Calculated properties

Hf<sub>2</sub>N<sub>4</sub>NaTa (space group R-3m, no. 166)
functional: r2SCAN
B<sub>0</sub>: 174 GPa